DFT results

Task: estimate the LAK on r2SCAN geometries result for a Ga atom (bonded to 4 O; 3.26 Å from the defect) at interstitial H (charge -1; as H on metal; nearest metals Zn at 1.7 Å, In at 2.1 Å, Zn at 2.9 Å, In at 2.9 Å and Ga at 3.3 Å) in underdense amorphous InGaZnO4 of density 4.75 g/cm³ (remark: such values missed their lab check; a learned potential made the glass; usually not the lowest form at this charge).
Answer: quadrupole coupling C_Q of ⁷¹Ga -7.9 MHz